Simulation summary

Formula & Space group & Case & Theory & Remark & Result \\
\hline
trigonal Au$_{4}$Ga$_{3}$Bi$_{3}$ intermetallic & P3m1, No. 156 & - & DFT (PBEsol) & - & elastic stiffness c33 96.53 GPa; elastic stiffness c44 10.38 GPa; Poisson's ratio ν$_{H}$ in the Hill approximation 0.426; polycrystalline longitudinal sound velocity 2.870 km/s; isotropic aggregate V$_{S}$ 1.033 km/s; Debye temperature Θ$_{D}$ from the average sound velocity 122.9 K \\
CdSnCl6 & R-3 & - & DFT (PBEsol) & - & elastic stiffness c33 55.90 GPa; elastic stiffness c44 18.21 GPa; Poisson's ratio ν$_{H}$ in the Hill approximation 0.264; polycrystalline longitudinal sound velocity 3.496 km/s; isotropic aggregate V$_{S}$ 1.978 km/s; Debye temperature Θ$_{D}$ from the average sound velocity 226.2 K \\
tetragonal Hf$_{2}$NbGa$_{2}$ intermetallic & P4/mbm, No. 127 & - & DFT (PBEsol) & - & elastic stiffness c33 206.7 GPa; elastic stiffness c44 111.2 GPa; Poisson's ratio ν$_{H}$ in the Hill approximation 0.247; polycrystalline longitudinal sound velocity 4.917 km/s; isotropic aggregate V$_{S}$ 2.848 km/s; Debye temperature Θ$_{D}$ from the average sound velocity 359.7 K \\
CaH2Se2 & P-3m1 & on the lattice of CaH2S2 & rVV10 & - & elastic stiffness c33 50.00 GPa; elastic stiffness c44 22.03 GPa; Poisson's ratio ν$_{H}$ in the Hill approximation 0.372 \\
trigonal Ga$_{3}$AlPAs$_{3}$ & P3m1, No. 156 & - & r2SCAN meta-GGA & - & elastic stiffness c33 173.5 GPa; elastic stiffness c44 38.77 GPa; Poisson's ratio ν$_{H}$ in the Hill approximation 0.242; empirically estimated Vickers hardness 7.236 GPa; polycrystalline longitudinal sound velocity 5.524 km/s; isotropic aggregate V$_{S}$ 3.225 km/s \\
tetragonal Sc$_{4}$Sb$_{2}$PTe & P4/mmm, No. 123 & - & HSE06 hybrid DFT & - & elastic stiffness c33 178.0 GPa; elastic stiffness c44 36.71 GPa; Poisson's ratio ν$_{H}$ in the Hill approximation 0.244; polycrystalline longitudinal sound velocity 5.290 km/s; isotropic aggregate V$_{S}$ 3.078 km/s; Debye temperature Θ$_{D}$ from the average sound velocity 354.7 K \\
rhombohedral Mo$_{3}$Co$_{2}$Cu$_{3}$ intermetallic & R32, No. 155 & - & r2SCAN meta-GGA & doubtful: a missing or small moment may come from starting with too little spin, or none & elastic stiffness c33 309.6 GPa; elastic stiffness c44 55.30 GPa \\
BaSrSe2O8 & P-3m1 & on the lattice of BaSrS2O8 & r2SCAN meta-GGA & - & elastic stiffness c33 111.5 GPa; elastic stiffness c44 27.07 GPa; Poisson's ratio ν$_{H}$ in the Hill approximation 0.392; polycrystalline longitudinal sound velocity 4.946 km/s; isotropic aggregate V$_{S}$ 2.083 km/s; Debye temperature Θ$_{D}$ from the average sound velocity 273.2 K \\
trigonal Hf$_{5}$Mo$_{4}$ intermetallic & P-3m1, No. 164 & - & r2SCAN meta-GGA & - & elastic stiffness c33 242.6 GPa; elastic stiffness c44 48.20 GPa; Poisson's ratio ν$_{H}$ in the Hill approximation 0.340; polycrystalline longitudinal sound velocity 4.186 km/s; isotropic aggregate V$_{S}$ 2.059 km/s; Debye temperature Θ$_{D}$ from the average sound velocity 258.8 K \\
trigonal Cs$_{2}$TeO$_{3}$ & P321, No. 150 & - & r2SCAN meta-GGA & - & elastic stiffness c33 32.38 GPa; elastic stiffness c44 6.09 GPa; Poisson's ratio ν$_{H}$ in the Hill approximation 0.334; polycrystalline longitudinal sound velocity 2.627 km/s; isotropic aggregate V$_{S}$ 1.313 km/s; Debye temperature Θ$_{D}$ from the average sound velocity 146.8 K \\
tetragonal Ba$_{2}$MgSe$_{2}$F$_{2}$ & P-4m2, No. 115 & - & DFT (PBEsol) & - & elastic stiffness c33 64.38 GPa; elastic stiffness c44 31.72 GPa; Poisson's ratio ν$_{H}$ in the Hill approximation 0.280; polycrystalline longitudinal sound velocity 4.115 km/s; isotropic aggregate V$_{S}$ 2.273 km/s; Debye temperature Θ$_{D}$ from the average sound velocity 261.8 K \\
YCuAl4Ge2 & R-3m & - & DFT (PBEsol) & - & elastic stiffness c33 161.0 GPa; elastic stiffness c44 60.58 GPa; Poisson's ratio ν$_{H}$ in the Hill approximation 0.235; polycrystalline longitudinal sound velocity 6.006 km/s; isotropic aggregate V$_{S}$ 3.534 km/s; Debye temperature Θ$_{D}$ from the average sound velocity 441.0 K \\
tetragonal V$_{3}$CrC$_{4}$ (vanadium chromium carbide) & P4/mmm, No. 123 & - & HSE06 hybrid DFT & - & elastic stiffness c33 734.2 GPa; elastic stiffness c44 216.6 GPa; Poisson's ratio ν$_{H}$ in the Hill approximation 0.223; polycrystalline longitudinal sound velocity 10.44 km/s; isotropic aggregate V$_{S}$ 6.231 km/s; Debye temperature Θ$_{D}$ from the average sound velocity 1005 K \\
SnBr2 & P-3m1 & - & rev-vdW-DF2 & - & elastic stiffness c33 18.92 GPa; elastic stiffness c44 7.37 GPa; Poisson's ratio ν$_{H}$ in the Hill approximation 0.297 \\
tetragonal Mg$_{4}$Sc$_{2}$N (magnesium scandium nitride) & I4/mmm, No. 139 & - & DFT (PBEsol) & - & elastic stiffness c33 78.09 GPa; elastic stiffness c44 35.43 GPa; Poisson's ratio ν$_{H}$ in the Hill approximation 0.247; polycrystalline longitudinal sound velocity 6.671 km/s; isotropic aggregate V$_{S}$ 3.865 km/s; Debye temperature Θ$_{D}$ from the average sound velocity 465.5 K \\
trigonal Li$_{7}$Ag$_{2}$ intermetallic & P-31m, No. 162 & - & DFT-LDA & - & elastic stiffness c33 59.78 GPa; elastic stiffness c44 10.40 GPa; Poisson's ratio ν$_{H}$ in the Hill approximation 0.346; polycrystalline longitudinal sound velocity 4.039 km/s; isotropic aggregate V$_{S}$ 1.960 km/s; Debye temperature Θ$_{D}$ from the average sound velocity 260.9 K \\
tetragonal RuNi$_{2}$AlC (ruthenium nickel aluminum carbide) & P4/mmm, No. 123 & - & DFT (PBEsol) & - & elastic stiffness c33 542.9 GPa; elastic stiffness c44 85.73 GPa; Poisson's ratio ν$_{H}$ in the Hill approximation 0.313; polycrystalline longitudinal sound velocity 7.024 km/s; isotropic aggregate V$_{S}$ 3.667 km/s; Debye temperature Θ$_{D}$ from the average sound velocity 547.4 K \\
tetragonal Ni$_{4}$CoAl$_{5}$ intermetallic & P4/mmm, No. 123 & - & DFT (PBEsol) & - & elastic stiffness c33 216.6 GPa; elastic stiffness c44 129.6 GPa; Poisson's ratio ν$_{H}$ in the Hill approximation 0.313; polycrystalline longitudinal sound velocity 6.745 km/s; isotropic aggregate V$_{S}$ 3.520 km/s; Debye temperature Θ$_{D}$ from the average sound velocity 517.5 K \\
tetragonal CuMo$_{8}$ intermetallic & I4/mmm, No. 139 & - & DFT (PBEsol) & - & elastic stiffness c33 429.8 GPa; elastic stiffness c44 97.39 GPa; Poisson's ratio ν$_{H}$ in the Hill approximation 0.349; polycrystalline longitudinal sound velocity 6.049 km/s; isotropic aggregate V$_{S}$ 2.913 km/s; Debye temperature Θ$_{D}$ from the average sound velocity 395.4 K \\
Hf4Si2CN & P-3m1 & - & DFT (PBEsol) & - & elastic stiffness c33 323.6 GPa; elastic stiffness c44 147.1 GPa; Poisson's ratio ν$_{H}$ in the Hill approximation 0.242; polycrystalline longitudinal sound velocity 5.468 km/s; isotropic aggregate V$_{S}$ 3.192 km/s; Debye temperature Θ$_{D}$ from the average sound velocity 429.0 K \\
tetragonal TiGeO$_{4}$ & I-4, No. 82 & - & vdW-DF2 & - & elastic stiffness c33 39.01 GPa; elastic stiffness c44 5.67 GPa; Poisson's ratio ν$_{H}$ in the Hill approximation 0.152; polycrystalline longitudinal sound velocity 3.138 km/s; isotropic aggregate V$_{S}$ 2.010 km/s; Debye temperature Θ$_{D}$ from the average sound velocity 238.8 K \\
tetragonal Lu$_{2}$AsO$_{2}$ & I4/mmm, No. 139 & - & r2SCAN meta-GGA & - & elastic stiffness c33 157.7 GPa; elastic stiffness c44 9.45 GPa; Poisson's ratio ν$_{H}$ in the Hill approximation 0.348 \\
tetragonal Ca$_{2}$ScPd$_{4}$Ge$_{3}$ (calcium scandium palladium germanide) & P-4m2, No. 115 & - & DFT (PBEsol) & - & elastic stiffness c33 152.5 GPa; elastic stiffness c44 31.60 GPa; Poisson's ratio ν$_{H}$ in the Hill approximation 0.365; polycrystalline longitudinal sound velocity 4.512 km/s; isotropic aggregate V$_{S}$ 2.077 km/s; Debye temperature Θ$_{D}$ from the average sound velocity 261.6 K \\
tetragonal Gd$_{2}$Au$_{2}$In intermetallic & P4/mbm, No. 127 & - & DFT (PBEsol) & - & elastic stiffness c33 106.9 GPa; elastic stiffness c44 45.57 GPa; highest spin moment of any atom 7.020 μ_B; Poisson's ratio ν$_{H}$ in the Hill approximation 0.328; polycrystalline longitudinal sound velocity 3.335 km/s; isotropic aggregate V$_{S}$ 1.688 km/s \\
hexagonal NbRuCo intermetallic & P6$_{3}$/mmc, No. 194 & - & DFT (PBEsol) & - & elastic stiffness c33 465.7 GPa; elastic stiffness c44 76.38 GPa; Poisson's ratio ν$_{H}$ in the Hill approximation 0.321; polycrystalline longitudinal sound velocity 6.317 km/s; isotropic aggregate V$_{S}$ 3.245 km/s; Debye temperature Θ$_{D}$ from the average sound velocity 455.4 K \\
tetragonal Ta$_{7}$Cr intermetallic & I4/mmm, No. 139 & - & r2SCAN meta-GGA & - & elastic stiffness c33 280.8 GPa; elastic stiffness c44 55.86 GPa; Poisson's ratio ν$_{H}$ in the Hill approximation 0.373; polycrystalline longitudinal sound velocity 4.196 km/s; isotropic aggregate V$_{S}$ 1.890 km/s; Debye temperature Θ$_{D}$ from the average sound velocity 245.6 K \\
hexagonal V$_{4}$InC$_{2}$As & P-6m2, No. 187 & - & HSE06 hybrid DFT & - & elastic stiffness c33 333.3 GPa; elastic stiffness c44 148.4 GPa; Poisson's ratio ν$_{H}$ in the Hill approximation 0.239; polycrystalline longitudinal sound velocity 7.086 km/s; isotropic aggregate V$_{S}$ 4.149 km/s; Debye temperature Θ$_{D}$ from the average sound velocity 594.4 K \\
rhombohedral Ta$_{2}$Al$_{3}$Ti$_{2}$ intermetallic & R-3m, No. 166 & - & rVV10 & - & elastic stiffness c33 256.9 GPa; elastic stiffness c44 38.64 GPa; Poisson's ratio ν$_{H}$ in the Hill approximation 0.398; polycrystalline longitudinal sound velocity 4.731 km/s; isotropic aggregate V$_{S}$ 1.950 km/s; Debye temperature Θ$_{D}$ from the average sound velocity 256.9 K \\
rhombohedral Ba$_{2}$SbBr & R-3m, No. 166 & - & PBEsol+D3(BJ) & - & elastic stiffness c33 24.61 GPa; elastic stiffness c44 28.48 GPa; Poisson's ratio ν$_{H}$ in the Hill approximation 0.276; polycrystalline longitudinal sound velocity 3.052 km/s; isotropic aggregate V$_{S}$ 1.698 km/s; Debye temperature Θ$_{D}$ from the average sound velocity 168.0 K \\
W2IrCo2Si4 & P3m1 & - & r2SCAN meta-GGA & - & elastic stiffness c33 349.9 GPa; elastic stiffness c44 81.90 GPa; Poisson's ratio ν$_{H}$ in the Hill approximation 0.326; polycrystalline longitudinal sound velocity 5.753 km/s; isotropic aggregate V$_{S}$ 2.923 km/s; Debye temperature Θ$_{D}$ from the average sound velocity 399.5 K \\
tetragonal Hf$_{6}$RuRh intermetallic & I4/mmm, No. 139 & - & DFT (PBEsol) & - & elastic stiffness c33 184.5 GPa; elastic stiffness c44 77.05 GPa; Poisson's ratio ν$_{H}$ in the Hill approximation 0.311; polycrystalline longitudinal sound velocity 3.978 km/s; isotropic aggregate V$_{S}$ 2.083 km/s; Debye temperature Θ$_{D}$ from the average sound velocity 260.2 K \\
tetragonal Mg$_{3}$BN$_{3}$ & P4/mmm, No. 123 & - & vdW-DF2 & - & elastic stiffness c33 259.1 GPa; elastic stiffness c44 41.25 GPa; Poisson's ratio ν$_{H}$ in the Hill approximation 0.270; polycrystalline longitudinal sound velocity 8.608 km/s; isotropic aggregate V$_{S}$ 4.830 km/s; Debye temperature Θ$_{D}$ from the average sound velocity 709.7 K \\